First-principles data

Formula; Symmetry; Theory; Heat of formation [eV per atom]
F12 Na2 Os1 Ru1; C2, #5; SevenNet-0 (machine-learned potential); -2.0